CaPd4P2 (Cmmm) by r²SCAN → real part ε1 of the complex permittivity for 633 nm light -4.1, ε2 at 633 nm 15
KAg2AcI6 (#148) by r2SCAN+rVV10 → electric field gradient Vzz at Ac 2.89 ×10²¹ V/m², actinium electric field gradient (EFG) asymmetry parameter 0.00, electric field gradient Vzz at I 20.6 ×10²¹ V/m², iodine electric field gradient (EFG) asymmetry parameter 0.77, magnitude of the I quadrupole coupling constant 342 MHz, highest pure quadrupole resonance frequency of iodine 94.0 MHz